When an O atom (bonded to 2 In and 1 Zn; 3.43 Å from the defect) at an O vacancy (charge 0; the missing O was bonded to 2 In and 2 Zn; nearest metals Zn at 1.6 Å, In at 1.9 Å, In at 2.4 Å, Zn at 2.6 Å and Ga at 3.3 Å) in In-Ga-Zn oxide (amorphous, 1:1:2 metal atomic ratio) is calculated with HSE06 on r2SCAN geometries (remark: such values missed their lab check; a learned potential made the glass), the ¹⁷O quadrupole coupling constant (C_Q) is 4.25 MHz.